First-principles data

orthorhombic Al6 Ba7 O18 Sr2 (Pnnm), temperature: 600 | Boltzmann equation in r2SCAN | mean relative phonon linewidth at 600 K (BTE, r2SCAN) 7.40 % | Wigner coherence term as a fraction of the total lattice thermal conductivity at 600 K (r2SCAN, Boltzmann transport) 54.00 %